Calculated properties

Compound	Space group	System	Functional	CBM depth below vacuum [eV]
BaCrO₄(100) surface	I4₁/amd	11.7 Å film	r²SCAN	4.50
MgCdO₂(010) surface	Pmmn	4.5 Å film	HSEsol	3.13
Cd₂HgSe₂Te(100) surface	Imm2	11.0 Å film	mBEEF	4.53
LiCrBr4	-	sheet	DFT-LDA	5.57